Computed values

With DFT-PBEsol, we obtain for ScAgSe<sub>2</sub> (scandium silver selenide) (P3m1) a Debye temperature derived from elastic moduli of 206.1 K.
With PET-OMAD-S+D3(BJ) (machine-learned potential), we obtain for In<sub>7</sub>N<sub>2</sub>PAs<sub>4</sub> (Imm2) (at 4.5 gigapascals) a volume of 21.8 A^3/atom.
With DFT-HSE06, we obtain for KRbSe<sub>2</sub>O<sub>8</sub>F<sub>2</sub> (P1) (-1% (010) biaxial strain) a theoretical lowest direct band-gap energy E<sub>dir</sub> of 5.708 eV.
With PET-OMAD-S (machine-learned potential), we obtain for ZnInBiTe (R3m) a Hill-averaged shear modulus G<sub>H</sub> of 16.95 GPa, an E<sub>VRH</sub> of 44.29 GPa, an elastic stiffness coefficient c<sub>11</sub> of 62.32 GPa, an elastic stiffness coefficient c<sub>12</sub> of 26.54 GPa, an elastic stiffness coefficient c<sub>13</sub> of 22.70 GPa and an elastic stiffness coefficient c<sub>33</sub> of 74.75 GPa.
With DFT-PBEsol, we obtain for TaNbFe4 (P-3m1) (remark: doubtful) an enthalpy of formation of -0.24 eV/atom.
Calculations on Cd<sub>6</sub>SSe<sub>4</sub>Te (P3m1) with Stillinger-Weber (force field) (remark: without LO-TO splitting) yield a highest phonon wavenumber at q = 0 (without LO–TO splitting) of 353 cm⁻¹.
Calculations on Cs2FeBrF6 (I4/mmm) (+2.4% uniaxial strain along [110], other dimensions held) with PBEsol+DMFT yield a maximum long-time d-shell magnetic moment in the paramagnetic phase of 4.793 Bohr magnetons and a maximum equal-time d-shell moment of 4.813 Bohr magnetons.
Calculations on Y<sub>2</sub>PdGe (yttrium palladium germanide) (P2<sub>1</sub>/m) with DFT-r2SCAN yield a cell length a of 5.838 angstrom, a length of lattice vector b of 4.310 angstrom, a c of 7.788 angstrom, a density ρ of 6.439 g cm⁻³, an average nearest-neighbour interatomic distance of 2.857 angstrom and a lattice angle β of the conventional cell of 110.1 deg.
Calculations on C6H14N2Te10 (P-1) with r²SCAN+D3(BJ) yield a volume of 17.7 A^3/atom.
With DFT-PBEsol, we obtain for Zn<sub>5</sub>STe<sub>4</sub> (Imm2) a cell length a of 4.197 angstrom, a length of lattice vector b of 21.01 angstrom, a c of 5.897 angstrom, a density ρ of 5.553 g cm⁻³ and an average nearest-neighbour interatomic distance of 2.509 angstrom.
Calculations on Ir<sub>2</sub>AgCu<sub>3</sub>Al<sub>2</sub> intermetallic (R3m) (+2% (0001) biaxial strain, out-of-plane dimension fixed) with DFT-r2SCAN yield an average nearest-neighbour interatomic distance of 2.525 angstrom, a shortest Ag–neighbor distance in the first coordination shell of 2.570 angstrom and a longest center-to-vertex distance in the Ag coordination polyhedron of 2.666 angstrom.
Calculations on rutile-type tungsten dioxide (+0.5% (100) biaxial strain) with DFT-r2SCAN yield a c of 2.699 angstrom, a density ρ of 10.72 g cm⁻³, an average nearest-neighbour interatomic distance of 1.971 angstrom, a shortest W–neighbor distance in the first coordination shell of 1.971 angstrom, a longest center-to-vertex distance in the W coordination polyhedron of 2.054 angstrom and an ε<sub>⊥</sub> (normal to the (100) plane) of -0.569 %. As measured, unstrained WO2 (δ, P21/c) has a density of 10.82 g/cm³ (theoretical (X-ray) density).
With DFT-PBEsol, we obtain for NiAu<sub>2</sub>Cu<sub>5</sub> intermetallic (Pmmm) a DOS within ~0.2 eV of E<sub>F</sub> of 0.369 states/eV per atom.
Calculations on LaAg<sub>3</sub>Sb<sub>2</sub> (lanthanum silver antimonide) (P-3m1) (+1.12% shear deformation between [1-100] and [11-20]) with SevenNet-l3i5 (machine-learned potential) yield a strain-induced change in total energy of 0.115 meV/atom and a shear stress σ<sub>s</sub> of 0.138 GPa.
Calculations on Ca2MgS3 (P-3m1) with WC yield an elastic stiffness coefficient c<sub>13</sub> of 40.75 GPa, an elastic stiffness coefficient c<sub>33</sub> of 115.1 GPa, an elastic stiffness coefficient c<sub>44</sub> of 49.90 GPa, a ν<sub>H</sub> of 0.229, a polycrystalline longitudinal sound velocity of 6.796 km s⁻¹ and a speed of sound (shear waves, polycrystal) of 4.028 km s⁻¹.
With DFT-HSE06, we obtain for manganese aluminum (Pm-3m) (+1% (110) biaxial strain) a theoretical band gap of 0.00 eV.